Computed values

CsSrBr3 (space group R-3), (10-11) surface, 13.4 Å film / sX-LDA / computed bandgap 4.7 eV
Nb4Ag3AuIn4 (space group Imm2) / hybrid DFT (HSE06) / computed bandgap 0.0 eV
Au5Cu4Ga2(100) slab (space group #12), slab thickness = 12.8 Å / DFT (LDA) / computed bandgap 0.0 eV
Ca2Pd2Au3(100) slab (space group #12), slab thickness = 13.4 Å / hybrid DFT (HSE06) / computed bandgap 0.0 eV
KBH4 (space group P42/nmc), (001) surface, 16.3 Å film / HISS / computed bandgap 7.5 eV
GaSi2P (space group I-42d) / hybrid DFT (HSE06) / computed bandgap 1.3 eV
Ba2MgF6 (space group #164) / hybrid DFT (HSE06) / computed bandgap 9.5 eV
V3Ru2Fe2, (0001)-oriented slab, approximately 12 Å thick, indexed in the ordered unit cell, with Co on the outermost Fe sites / DFT (r2SCAN) (remark: doubtful) / computed bandgap 0.0 eV
K3H2F (space group #71) / DFT (r2SCAN) / computed bandgap 4.2 eV
RhPt2Al4 (space group R-3m), (0001) surface, 13.7 Å film / hybrid DFT (HSE06) / computed bandgap 0.0 eV
TaIr (space group P4/mmm), (110) surface, 8.1 Å film / DFT (PBEsol) / computed bandgap 0.0 eV
CaPbO3(001) slab (space group #62), slab thickness = 11.3 Å / hybrid DFT (HSE06) / computed bandgap 1.7 eV
Ta3TiCu6Ga2 (space group #8) / hybrid DFT (HSE06) / computed bandgap 0.0 eV
In2PAs (space group Cm), (010) surface, 4.2 Å film / DFT (PBEsol) / computed bandgap 1.6 eV
Ti2Sn3S6Se4 (space group #12), two-dimensional crystal, thickness 1 layer / DFT (LDA) / computed bandgap 0.0 eV
K2BeO2 (space group #14) / DFT (PBEsol) / computed bandgap 3.1 eV
Pd2SnP(100) slab (space group #62), slab thickness = 13.8 Å / MS-B86bl / computed bandgap 0.0 eV
PdZn5(110) slab (space group #38), slab thickness = 5.8 Å / hybrid DFT (HSE06) / computed bandgap 0.0 eV
BaMg2AgGa(100) slab (space group #107), slab thickness = 9.3 Å / optB88-vdW / computed bandgap 0.0 eV
Li6S2Se (space group I4/mmm), (101) surface, 7.9 Å film / DFT (r2SCAN) / computed bandgap 4.0 eV
TaAlCo4 (space group #216) / hybrid DFT (HSE06) / computed bandgap 0.0 eV
Sc5Sb4Se(010) slab (space group #71), slab thickness = 8.6 Å / hybrid DFT (HSE06) / computed bandgap 0.0 eV
IrPdCuGa(110) slab (space group #216), slab thickness = 4.2 Å / hybrid DFT (HSE06) / computed bandgap 0.0 eV
scheelite SrWO4 (space group I41/a), (101) surface, 4.9 Å film / DFT (PBEsol) / computed bandgap 5.0 eV
Li2SiS3 (space group Imm2) / DD-RSH-CAM / computed bandgap 3.4 eV
MgS2 (space group Pa-3), (001) surface, 15.2 Å film / DFT (PBEsol) / computed bandgap 2.2 eV
Hf2NiZnN(100) slab (space group #129), slab thickness = 11.9 Å / hybrid DFT (HSE06) / computed bandgap 0.0 eV
Mn4NiAuN2 (space group #187) / HSEsol / computed bandgap 0.0 eV
Mg2MnCoNi4N2 (space group #139) / vdW-DF2 (remark: not the ground state) / computed bandgap 0.0 eV
V4Al3 (space group I4/mmm), (100) surface, 7.8 Å film / DFT (r2SCAN) / computed bandgap 0.0 eV
Ir3Ni (space group Pmmm), (110) surface, 4.4 Å film / DFT (PBEsol) / computed bandgap 0.0 eV
ordered In0.5Al0.5S(010) slab (space group #46), slab thickness = 4.5 Å / HISS / computed bandgap 2.9 eV